Simulation summary

| formula | symmetry | system | functional | remark | result |
|---|---|---|---|---|---|
| BaGaSnH | P3m1 | holes | r2SCAN + SOC | The undoped crystal's own electrons and holes change the coefficient by 10 μV/K or more up to 10¹⁸ per cm³ at 600 K and up to 10¹⁹ at 900 K, and the second set's often at heavier doping and lower temperature too. Those values hang on the gap, and on giving electrons and holes the same relaxation time. r2SCAN usually makes a gap too narrow. HSE06 gives these bands a gap of 0.69 eV | maximum S²σ/τ at 300 K for abs(S) ≥ 100 μV/K 2.0 ×10¹⁰ W/(m K² s); maximum S²σ/τ at 600 K for abs(S) ≥ 100 μV/K 11 ×10¹⁰ W/(m K² s); maximum S²σ/τ at 900 K for abs(S) ≥ 100 μV/K 31 ×10¹⁰ W/(m K² s) |
| Ga₂Al₂As₂O₉ | Pbam | hole-type charge carriers | r2SCAN + SOC | - | Seebeck coefficient (1e+18 cm⁻³ doping, 300 K) 763 μV/K; Seebeck coefficient (1e+19 cm⁻³ doping, 300 K) 565 μV/K; Seebeck coefficient (1e+20 cm⁻³ doping, 300 K) 370 μV/K; Seebeck coefficient (1e+21 cm⁻³ doping, 300 K) 189 μV/K |